DFT results

indium(110)/tantalum diarsenide (20-1) by r2SCAN+rVV10 → work of separation 1.54 J/m², shortest distance across 2.77 Å, contact potential -1.02 eV